HfN2Sc in P4/mmm was studied in GAM, where its formation enthalpy equals -1.2 eV/atom.
Within AM05, zinc-blende SZn in F-43m (+2% biaxial strain in the (110) plane) is found to have a calculated band gap of 1.9 eV. Experimentally, unstrained SZn (zinc blende, F-43m) has a band gap of 3.68 eV (direct, bulk).
CuHfSn in P63mc (+2% uniaxial strain along [1-100]) was studied in HSE, where its electronic density of states near the Fermi level (within about 0.2 eV) equals 0.223 states/eV per atom, its energy relative to the unstrained structure equals 3.577 meV per atom and its uniaxial stress σ (positive in tension) equals 3.069 GPa.
Al2GaInSb4 in P-4m2 was studied in r2SCAN0, where its calculated direct band gap equals 1.925 eV.
Ba2P in I4/mmm was studied in LDA (remark: doubtful), where its electronic density of states near the Fermi level (within about 0.4 eV) equals 0.618 states/eV per atom.
AsHSr in P21/m was studied in PBEsol0+SOC, where its bulk modulus B equals 38 GPa.
Within HISS, Ge8InMg3 in R-3m is found to have an electronic density of states near the Fermi level (within about 0.4 eV) of 0.200 states/eV per atom.
AsLaZr in P4/nmm was studied in HSEsol, where its electronic density of states near the Fermi level (within about 0.2 eV) equals 0.658 states/eV per atom.